Simulation summary

CaMg3Ge2 (space group C2/m) / DFT (r2SCAN) / interband contribution to ε_2 at 3 eV: 19 / interband contribution to ε_2 at 5 eV: 5.3
Ca2YTaN4 (space group P2/m) / DFT (r2SCAN) / NN Ta–N separation: 2.11 Å / NN Y–N separation: 2.34 Å / NN Ca–N separation: 2.42 Å
Mg4In5Bi2 (space group P-1) / DFT (r2SCAN) / n(In 5s) per atom summed over filled states: 1.4 / mean energy of the filled indium 5s states measured from the Fermi level: -5.17 eV / n(In 5p) per atom summed over filled states: 2.3 / mean energy of the filled indium 5p states measured from the Fermi level: -3.12 eV / n(Bi 6s) per atom summed over filled states: 1.9 / mean energy of the filled bismuth 6s states measured from the Fermi level: -10.86 eV
Ba2Cu3AmO6 (space group P4/mmm) / r2SCAN+U / average volume per atom: 15.0 Å^3/atom